With PBEsol, we obtain for Ta<sub>6</sub>FeSb<sub>2</sub> [P-62m] a density of states within about 0.2 eV of the Fermi level of 0.599 states/eV per atom, a shear modulus (Hill average) of 72.99 GPa, a Young's modulus (Hill average) of 194.9 GPa, an elastic constant C11 of 307.7 GPa, an elastic constant C12 of 164.7 GPa and an elastic constant C13 of 142.3 GPa.
With r2SCAN, we obtain for Fe2PdAl2B2 [Cmmm] (-2.4% biaxial strain in the (001) plane) a magnetic moment of 0.41 μB/atom.
Calculations on Si<sub>5</sub>CSn<sub>4</sub> [R3m] (+1% biaxial strain in the (11-20) plane, other dimensions held) with PBEsol yield a calculated band gap of 0.00 eV.
With HSE06, we obtain for strontium metasilicate (SrSiO<sub>3</sub>) [Pm-3m] (-0.5% biaxial strain in the (001) plane) an electron effective mass of 0.33 m_e.